compound, system, functional, remark, log10[uptake rate on W(110) / uptake rate on Si₃N₄] at 150 °C, log10[uptake rate on W(110) / uptake rate on Si₃N₄] at 250 °C, log10[uptake rate on W(110) / uptake rate on Si₃N₄] at 350 °C
bare W(110) versus amorphous Si₃N₄ with surface densities of 4.3 nm⁻² NH₂ and 4.3 nm⁻² NH, "initial uptake of bis(cyclopentadienyl)dimethylhafnium after the inhibitor acetic acid (100 Pa; a layer with a one-molecule gap in each cell wherever it stays), precursor pressure at the surface 10 Pa", transition-state theory on rev-vdW-DF2//r²SCAN+rVV10 (no better than guessing on published processes), "this method missed its lab check on sticking probabilities; first steps on ideal surfaces, not a film's selectivity; one patch of a glass that a learned potential made; the slab has a lower form; this approach missed its lab check on selectivity; uptake on Si3N4 may be too low; uptake on W(110) may be too low", -32.4, -26.3, -22.2